DFT results

LiZn4Hf4N8 (space group P3m1), no spin by DFT-r2SCAN -> crystallographic density D_x 9.18 g cm⁻³, cohesion energy 5.26 eV per atom, density of states at the Fermi level 0.321 per eV per atom
Cs₂Mg₃SnP₄ (space group Cm, No. 8) by DFT-r2SCAN -> bulk modulus K 37 GPa
Lu16O15Se8S (space group Cm), (12-1) surface by DFT-r2SCAN -> surface energy per unit area 0.7 J/m2
NaOCN (sodium cyanate) (space group R3m, No. 160) by DFT-HSE06 -> computed direct band gap 6.17 eV
Zr₉C₂N₄ (space group P3̄c1, No. 165) by DFT-r2SCAN -> mean atomic volume 15 Å^3/atom
Ho₂O₂Se(011̄1) surface (space group P3̄m1, No. 164) by r2SCAN+rVV10 (remark: 4f levels left out) -> valence band maximum below the vacuum level 5.0 eV
ZrTa2C2 (space group R-3m) by r2SCAN+rVV10 -> enthalpy of formation -0.9 eV per atom
Mg2InPN4 (space group Pmn21) by DFT-HSE06 -> Heyd–Scuseria–Ernzerhof (HSE06) bulk modulus B 160 GPa, shear modulus calculated with the HSE06 hybrid functional 86 GPa, HSE06 Young's modulus 218 GPa
m-lanthanum orthovanadate by DFT-HSE06 -> magnetic moment per atom 0.0 Bohr magnetons per atom
Au₂Sb₃ (space group R3̄m, No. 166) by r2SCAN+rVV10 -> rigidity modulus 26 GPa, modulus of elasticity in tension 70 GPa
Ba3Zr2O7 (space group I4/mmm), neutral Zr vacancy, Zr-rich by DFT-r2SCAN -> energy of formation 15.6 eV
Y3InN (space group Cmcm) by DFT-r2SCAN -> rigidity modulus 53 GPa, modulus of elasticity in tension 131 GPa
TiNb2Te6 (space group C2/m) by r2SCAN+D4 -> rigidity modulus 21 GPa, modulus of elasticity in tension 49 GPa
kagome FeSn (space group P6/mmm), (20-21) surface by DFT-r2SCAN -> surface energy per unit area 1.1 J/m2
SrY2Si3O10 (space group P-1) by r2SCAN+rVV10 -> crystallographic density D_x 4.17 g cm⁻³, ΔE vs. competing phases -9 meV per atom, cohesion energy 6.84 eV per atom
NbPd₄Pt₄ (space group I4/mmm, No. 139) by DFT-r2SCAN -> enthalpy of formation -0.4 eV per atom
Ba₃W₂O₉ (space group R3̄c, No. 167) by r2SCAN+rVV10 -> crystallographic density D_x 7.51 g cm⁻³, ΔE vs. competing phases -12 meV per atom, cohesion energy 6.49 eV per atom
Ca₄ReN₄(221) surface (space group P1̄, No. 2) by DFT-r2SCAN -> valence band maximum below the vacuum level 2.7 eV
Ta₃Co₅ (space group Cmcm, No. 63) by DFT-r2SCAN -> computed bandgap energy 0.0 eV
Mg₃MoN₄ (space group Pmn2₁, No. 31), share: 20 by PBE0 with 20% exact exchange -> PBE0 band gap with 20% exact exchange 4.63 eV
HfTi₄N₆ (space group Cmcm, No. 63), dilute Se solute by DFT-r2SCAN -> E_sol(Se_N) 3.12 eV, solution energy of Se on the N site at saturation 3.85 eV, change in supercell volume on replacing one nitrogen atom with selenium 13.6 Å^3
apatite-type Ba₂La₃Si₃O₁₂F by DD-r2SCANH with spin-orbit coupling -> computed bandgap energy 8.2 eV
ordered Mg₀.₅Hg₀.₅S (space group P4̄m2, No. 115) by DD-RSH-CAM with spin-orbit coupling -> computed energy by which the lowest direct gap exceeds the band gap with the DD-RSH-CAM functional 0.00 eV
Ta₃In(111) surface (space group Pm3̄n, No. 223) by DFT-r2SCAN -> E_vac − E_F 4.1 eV